| Compound | Case | Functional | Remark | Result |
|---|---|---|---|---|
| α-cristobalite SiO₂(101) at a single-silanol coverage of 4.9 groups/nm² | etch step (*O)3SiBr + H2O(g) → (*O)2SiBr(OH) + *OH (H2O breaking the Si-O back bond), 1.63 nm² cell | transition-state theory on r2SCAN+rVV10 | this method missed its lab check on barriers; a lower path may exist | base-10 logarithm of the reaction rate in s⁻¹ per unoccupied site, starting from the gaseous reactant at 1 Torr and 25 °C -18.5; base-10 logarithm of the reaction rate in s⁻¹ per unoccupied site, starting from the gaseous reactant at 1 Torr and 250 °C -9.9; base-10 logarithm of the reaction rate in s⁻¹ per unoccupied site, starting from the gaseous reactant at 1 Torr and 600 °C -5.1; log10(k/s⁻¹) for barrier crossing from the adsorbed state at 25 °C -18.2; log10(k/s⁻¹) for barrier crossing from the adsorbed state at 250 °C -5.4; log10(k/s⁻¹) for barrier crossing from the adsorbed state at 600 °C 1.4 |
| mono-H-terminated Si(100)-(2×1) (one H bonded to each dimer atom) | etch step H2O2(g) → H2O (near the surface, with no covalent bond to it) + O (on its neighbour Si and the site's own Si), with the surface's Si-Si (the named bond) parted (the first reaction of H2O2 near the Si-Si back bond of (*Si)SiF3; once the site has reacted with 2 HF), 1.18 nm² cell | transition-state theory on RPBE//r2SCAN+rVV10 | r2SCAN+rVV10 missed its lab check on barriers; another bond may react more easily | log10 of the rate per vacant site in s⁻¹ for barrier crossing from the gas phase, 1 Torr and 25 °C -11.9; log10 of the rate per vacant site in s⁻¹ for barrier crossing from the gas phase, 1 Torr and 250 °C -6.1; log10 of the rate per vacant site in s⁻¹ for barrier crossing from the gas phase, 1 Torr and 600 °C -2.9 |
| Si(110) surface with all other surface sites capped by H | reaction SiH4(g) → SiH3* + H* (dissociative adsorption; SiH3 goes to the Ge atom and H to the Si atom) at two bonded surface atoms (bare Si and bare Ge), 1.25 nm² cell | transition-state theory on HSE06-D3(BJ)//r2SCAN+rVV10 | r2SCAN+rVV10 missed its lab check on barriers | log₁₀ of the rate of crossing the barrier from the gas, per free site, in s⁻¹, at p = 1 Torr and T = 400 °C 1.9; log₁₀ of the rate of crossing the barrier from the gas, per free site, in s⁻¹, at p = 1 Torr and T = 600 °C 2.1; log₁₀ of the rate of crossing the barrier from the gas, per free site, in s⁻¹, at p = 1 Torr and T = 800 °C 2.3; log₁₀ of the rate of crossing the barrier from the gas, per free site, in s⁻¹, at p = 1 Torr and T = 1000 °C 2.4; log10(k/s⁻¹) from the adsorbed state at 400 °C 8.5; log10(k/s⁻¹) from the adsorbed state at 600 °C 9.3 |